Computed values

We ran SevenNet-l3i5 (machine-learned potential) on MnFe<sub>2</sub>PtNi<sub>2</sub> in Pmmm (remark: doubtful: it relaxed to a cell whose proportions differ from the given one's by over 8%) and found that its formation energy is -0.16 eV/atom. When Cu2SnS2Se in Cmc21 is calculated with LDA, the formation energy is -0.33 eV/atom. We ran PBEsol on KNp<sub>2</sub>Se<sub>6</sub> in Immm and found that its formation energy is -0.92 eV/atom. We ran r²SCAN on Zr<sub>4</sub>NiIrGe<sub>2</sub>Si<sub>2</sub> in Cm and found that its formation energy is -0.97 eV/atom. When CsNaBr<sub>2</sub> in P4/nmm is calculated with PBEsol, the formation energy is -1.76 eV/atom. When TiAgF<sub>6</sub> in Fm-3m is calculated with PET-MAD-S 1.6 (machine-learned potential), the formation energy is -2.72 eV/atom. We ran PBEsol on CuAuNiSn2 in P3m1 and found that its formation energy is -0.18 eV/atom. When Hf3Sb4 in I4/mmm is calculated with PBEsol, the formation energy is -0.47 eV/atom. When In<sub>3</sub>GaO in Pm-3m is calculated with PBEsol, the formation energy is -0.16 eV/atom. When Sc<sub>4</sub>Pt<sub>3</sub>In in R-3m is calculated with PET-OMat-S (machine-learned potential), the formation energy is -1.01 eV/atom. When KCu<sub>4</sub>Bi<sub>3</sub> in P4/mmm is calculated with LDA (remark: doubtful: it includes the strain energy of another functional's geometry), the formation energy is 0.08 eV/atom. We ran r²SCAN on AlBAs2 in R3m and found that its formation energy is -0.14 eV/atom.